Simulation summary

Q: What does DFT (LDA) give for GaAlPSb (space group P3m1) (+1.12% shear strain between [0001] and [11-20])?
A: The lowest q = 0 optical phonon frequency ν<sub>opt</sub> (minus sign if imaginary) is 53.99 1/cm.

Task: estimate the hybrid DFT (HSE06) result for rhombohedral Mg-Pd-Pt compound Mg<sub>4</sub>PdPt<sub>2</sub> (space group No. 166).
Answer: lowest q = 0 optical phonon frequency ν<sub>opt</sub> (minus sign if imaginary) 66.93 1/cm